Computed values

GdIn3O6 [#164] by DFT-r2SCAN → magnetic moment per atom 0.00 μB/atom
KBrF4 [I4/mcm] by r2SCAN+rVV10 → crystal density 3.18 g/cm³, energy relative to competing phases -74 meV atom⁻¹, cohesive energy (E_coh) 2.77 eV per atom
NaGeO(AsO4) [C2/c] by DFT-r2SCAN → theoretical bandgap energy 3.14 eV
La6CoSi3 [#71] by DFT-r2SCAN → magnetic moment per atom 0.00 μB/atom
Mn3F8 [#12] by r2SCAN+U → magnetic moment per atom 0.00 μB/atom
Pb2Mn3O8 [#12] by DFT-PBE → volume per atom 13.4 Å³/atom
CdIBr [#160] by DFT-HSE06 → theoretical bandgap energy 3.18 eV
PtZrSe2S2 [#164] by DFT-HSE06 → theoretical bandgap energy 0.74 eV
Nb2CBi2 [#166] by r2SCAN+rVV10 → crystal density 9.83 g/cm³, energy relative to competing phases 21 meV atom⁻¹, cohesive energy (E_coh) 5.61 eV per atom, D(EF) 0.47 per eV per atom
NiIr2 [#123] by DFT-r2SCAN → formation energy from the elements 0.04 eV per atom
LiAlSiS4 [I222] by HSEsol → formation energy from the elements -1.10 eV per atom
AlPO4 (aluminum orthophosphate) [#184] by DFT-HSE06 → theoretical bandgap energy 7.39 eV; vs lab value: AlPO4 (phase not stated): optical gap = 8.1 eV
HfAu2 [#139], ISPIN = 1 by DFT-r2SCAN → B0 170 GPa
CaBe2Ge2-type UCo2P2 by DFT-PBEsol → f → unoccupied band transition energy within Hubbard-I 3.2 eV
MgMnTc2O6 [#146] by r2SCAN+U → crystal density 5.60 g/cm³, energy relative to competing phases 10 meV atom⁻¹
RbNaBe2F6 [Immm] by DFT-r2SCAN → magnetic moment per atom 0.00 μB/atom